{"compound": "gaseous LaEt2(NH2)", "system": "name: amidodiethyllanthanum", "method": "ωB97M-V//ωB97X-D3(BJ)", "remark": "not checked against measurements", "VIE [eV]": 7.57, "adiabatic IP [eV]": 6.55, "adiabatic EA [eV]": 0.18, "negative-ion vertical detachment energy [eV]": 0.46}
{"compound": "gaseous SnMe(OMe)2", "system": "name: dimethoxo(methyl)tin", "method": "CCSD(T)//ωB97X-D3(BJ)", "remark": "not checked against measurements", "VIE [eV]": 7.86, "adiabatic IP [eV]": 6.96, "electron affinity (vertical) [eV]": 1.81, "adiabatic EA [eV]": 2.49, "negative-ion vertical detachment energy [eV]": 2.97}